N–Te pair (neutral atoms, isolated), lowest electronic state found, relative to the separate atoms | scalar-relativistic ωB97M-V (remark: not checked against measurements) | V(r = 0.45 Å): 1034.3 eV | V(r = 0.5 Å): 768.0 eV | V(r = 0.6 Å): 436.1 eV | V(r = 0.7 Å): 259.9 eV | V(r = 0.8 Å): 162.3 eV | V(r = 0.9 Å): 104.4 eV
LiC6 (P6/mmm, #191), r2SCAN structure | PBEsol + Boltzmann transport with a constant mean free path (remark: the same calculation in r2SCAN missed its lab check; so anisotropic that a polycrystal's value can lie far from the mean) | low-field Hall coefficient R0 for H ∥ a at T = 295 K: -3.84 ×10⁻¹⁰ m³/C | low-field ordinary Hall coeff. (295 K, B ∥ c, n-type negative): 0.044 ×10⁻¹⁰ m³/C | direction-averaged initial slope dρ_H/dB of the ordinary Hall resistivity at 295 K (negative if electron-like): -2.54 ×10⁻¹⁰ m³/C
Sr-site-substituted SrTiO3 in the perovskite structure (4 Ca per 8 f.u.), one quasi-random cell, (110) film clamped to the lattice of SrRuO3, space group Pm, pseudocubic axes a ≤ b, single domain at 0 K and fixed strain | LDA (remark: the same calculation in r2SCAN+rVV10 missed its lab check; the perovskite cell's tilts and polarity may come from its cation order; functionals give different space groups; for one orientation of the dopants; seems to include a switch that may be irreversible; the cell is polar, so this may be a frozen ferroelectric's response; r2SCAN+rVV10 missed a lab check of how strain shifts anatase's soft mode; omits the quantum motion that keeps real SrTiO3 non-polar) | out-of-plane induced polarization at 1 MV/cm (softer sense): 15.05 μC/cm² | stored energy density at an out-of-plane field of 1 MV/cm in the softer direction: 6.48 J/cm³
gas-phase ligand exchange RhCp(CO)2 + AlCl3 → RhCl(CO)2 + AlCpCl2 | transition-state theory with Eckart tunneling on ωB97M-V//ωB97X-D3(BJ) (remark: not checked against measurements; in ωB97M-V at 300 °C it's limited by the products' separation, so only an upper bound) | log10 of the bimolecular rate constant in cm³/(molecule·s) at 100 °C (high-pressure limit): -29.2 | log10 of the bimolecular rate constant in cm³/(molecule·s) at 200 °C (high-pressure limit): -24.7 | log10 of the bimolecular rate constant in cm³/(molecule·s) at 300 °C (high-pressure limit): -21.8 | log10 of the bimolecular rate constant in cm³/(molecule·s) at 400 °C (high-pressure limit): -19.8
cyclo[C(CHCH)CHCHCHCHCH](ads) + O(ads) → cyclo[C(CHC)CHCHCHCHCH](ads) + OH(ads) on Ru(10-11) | rev-vdW-DF2 (remark: this method missed its lab check) | activation barrier with respect to the separately adsorbed reactants: 1.29 eV
theta-copper dialuminide | r2SCAN+rVV10//rev-vdW-DF2 | enthalpy of formation at 298 K (harmonic approximation): -0.156 eV/atom
gaseous SiEt(NMe2)⁻, doublet, anion of: (dimethylamido)(ethyl)silicon | ωB97X-D3(BJ) (remark: more diffuse functions might bind the anion more; the ion is at best metastable) | ZPE correction: 3.987 eV
monoclinic ZrO2 (P21/c) | r2SCAN+rVV10//rev-vdW-DF2 (remark: not checked against measurements) | ΔHf(298 K) from Zr(s) and O2(g, 1 bar), harmonic approximation: -3.800 eV/atom
He–Sc pair (neutral atoms, isolated), lowest electronic state found, positive if the Sc end is positive | scalar-relativistic r2SCAN | electric dipole moment μ(r = 0.25 Å): 0.25 D | electric dipole moment μ(r = 0.3 Å): 0.21 D | electric dipole moment μ(r = 0.35 Å): 0.25 D | electric dipole moment μ(r = 0.4 Å): 0.39 D | electric dipole moment μ(r = 0.45 Å): 0.59 D | electric dipole moment μ(r = 0.5 Å): 0.84 D
pristine Mo(110), C atom (in C2H6N; bonded to 3 H and N; one of 2 alike) of reacted Mo(NtBu)2(NMe2)2 (split into C10H24MoN3 (on Mo) and C2H6N (on Mo)), coverage 0.65 per nm² | RPBE ΔSCF on r2SCAN+rVV10 geometries (remark: not checked against measurements; other products may be lower) | core-level C 1s binding-energy shift (relative to C bonded to 3 H and N in gaseous Mo(NtBu)2(NMe2)2, after adding the adsorbate-free surface's work function): -0.78 eV
the gas-phase insertion SiH3N(CH3)2 + SiCl2 → CH3N(CH3)SiH2SiHCl2 | PBE0-D3(BJ)//ωB97X-D3(BJ) (remark: the same calculation in ωB97M-V missed its lab check on activation energies) | ΔH‡(298 K) relative to separated reactants on the singlet surface: 6.7 kJ/mol
Si(100)-(2×1), with one H on each dimer atom, C atom (in C5H6F3O2; bonded to 2 C and O) of reacted trifluoroacetylacetone (enol) (turned into C5H6F3O2 (with H from the slab, on Si)), coverage 0.85 per nm² | HSE06 ΔSCF on r2SCAN+rVV10 geometries (remark: its lab check passed, but had no case like this; other products may be lower) | binding energy Eb of the carbon 1s level with respect to the vacuum level of the surface without adsorbates (calibrated to one measured line): 291.24 eV
V_O filled by one H in amorphous In-Ga-O, In:Ga = 3:1, mean over sites | DD-PBE0 (remark: a learned potential made the glass; not checked against measurements) | insertion energy per H into the vacancy from H2 gas, empty charge state 0, filled charge state +1, EF = CBM (negative means favourable): -0.24 eV | insertion energy per H into the vacancy from H2 gas, empty charge state +2, filled charge state +1, EF = CBM (negative means favourable): -0.31 eV
O3 adsorbed on a free monolayer of h-BN, coverage 0.74 per nm², intact | rev-vdW-DF2//r2SCAN+rVV10 (remark: not checked against measurements) | adsorption energy, negative when adsorption is favourable: -0.22 eV
asymmetric Σ9 (771)/(-5-57) grain boundary in FCC Al with tilt axis [1-10] | r2SCAN (remark: this method missed its lab check) | grain boundary energy (γgb): 0.592 J/m² | excess volume per unit interface area: 0.45 angstrom
P21/c-phase ZrO2 with 6.25% of cation sites Y, 6.25% of cation sites Sc and 3.12% of O sites vacant to compensate charge, stress-free, one quasi-random Zr28Y2Sc2O62 cell | HSE06 on r2SCAN+rVV10 geometries (remark: not checked against measurements; a more distorted form of the stress-free polar phase is lower) | highest occupied electronic level measured from that of the polar Pca2_1 structure, with energies lined up at the anions: -0.07 eV | ΔE_CBM vs polar Pca21 phase (anion alignment): 0.06 eV
the Hf vacancy on Hf/Si-terminated FeB-type HfSi(110), ideal cut | r2SCAN + transition-state theory with r2SCAN vibrations (remark: this method missed its lab check on pure metals' adatoms; a lower path may exist; another, rearranged cut of this plane is lower; this ideal face wouldn't be stable in equilibrium) | log10[Dd (cm²/s)] across [001] at T = 300 °C: -39.3
gaseous AcOnBu, name: butyl acetate | PBE0-D3(BJ)//ωB97X-D3(BJ) (remark: not checked against measurements; the ion is at best metastable) | EA (adiabatic, anion made up of loosely associated fragments): -0.20 eV
initially clean GaAs(110) after adsorption of 8.9 Cl atoms per nm², 1.35 nm² cell | RPBE//r2SCAN+rVV10 (remark: a rebuilt layer, which a real surface needn't reach; r2SCAN+rVV10 missed its lab check on level shifts) | vacuum level shift relative to the unmodified surface, referenced to the electrostatic potential deep in the slab: 0.99 eV
HZO (Pc, #7), N interstitial defect (N(i)), polar orthorhombic phase, Hf and Zr in alternate (001) planes, charge -1, at a 3-fold site of O, C1 symmetry, local vibrational mode: the only one, mainly a stretch of O-N | PBEsol at r2SCAN's lattice (remark: its lab check passed, but had no case like this) | harmonic vibrational wavenumber: 920 1/cm
amorphous In-Ga-Zn oxide (In:Ga:Zn = 1:3:2), O atom (neighbours Ga at 1.81 Å (which has 4 O), Ga at 1.82 Å (3 O); 3.04 Å from the defect) at an O vacancy holding one H (charge 0; as H on metal; the missing O was bonded to 1 Ga and 3 Zn; nearest metals Zn at 1.4 Å, Ga at 1.8 Å, Ga at 3.2 Å, Zn at 3.4 Å and Ga at 3.6 Å) | LAK on r2SCAN geometries (remark: not checked against measurements; a learned potential made the glass; this form is never the stable one in HSE06) | isotropic ¹⁷O hyperfine constant a_iso: -15.0 MHz | principal ¹⁷O HFCC (smallest in magnitude): -5.0 MHz | intermediate-magnitude ¹⁷O A-tensor principal component: -5.1 MHz | largest-magnitude ¹⁷O A-tensor principal component: -34.9 MHz
5-layer stack of WS2 in AbA BcB CaC BcB AbA stacking, sites lettered from the bottom, anions in capitals | r2SCAN+rVV10 (remark: not checked against measurements) | Γ-point valence band edge referenced to the upper vacuum level: -5.247 eV | contribution of layer 1 from the bottom to the valence band maximum: 4 % | contribution of layer 2 from the bottom to the valence band maximum: 24 % | contribution of layer 3 from the bottom to the valence band maximum: 43 % | contribution of layer 4 from the bottom to the valence band maximum: 24 % | contribution of layer 5 from the bottom to the valence band maximum: 4 %
interstitial F in amorphous InGaZnO4 of low density (5.53 g/cm³), at a site where it rests at charge -1 as a fluoride ion, with F bonded to Ga at 1.94 Å, In at 2.17 Å, Fermi level at the conduction band minimum, against ½F2 | HSE06 (relaxed in HSE06) (remark: a learned potential made the glass; not checked against measurements; one site in one model) | ΔEf (charge -1): -3.56 eV
Zn_Si defect 2.5 Å beneath the Ni/Si-terminated (111) surface of NiSi, axes b < a < c | BEEF-vdW on rescaled rev-vdW-DF2 geometries (remark: the same calculation in rev-vdW-DF2 missed its lab check on pure metals) | substitution energy E_sub (Zn on the Si site, elemental solid reference states): 0.72 eV | energy change on moving the impurity to this site from an equivalent site 4.9 Å below the surface: 0.13 eV